Calculated properties

V_O near the SiO₂/Si₀.₇₅Ge₀.₂₅(110) interface, Si₀.₇₅Ge₀.₂₅ strained to Si, 4.7 Å into the amorphous SiO2 from interface 2, at a site bonded to 2 Si by HISS (remark: one site in one model; shallow levels aren't counted) -> q (E_VBM ≤ E_F ≤ E_CBM, Si₀.₇₅Ge₀.₂₅) 0.00 e
a Si dangling bond (backed by one Ge, one O and one Si) with Sb in place of the Si near the interface of HfO2/SiO2 on Si0.75Ge0.25(001) strained to Si, 0.6 Å into the Si0.75Ge0.25 from interface 1, the upper (001) face of Si0.75Ge0.25 against SiO2 by hybrid DFT (HSE06) (remark: one site in one model; shallow levels aren't counted) -> q (E_VBM ≤ E_F ≤ E_CBM, Si₀.₇₅Ge₀.₂₅) 0.00 e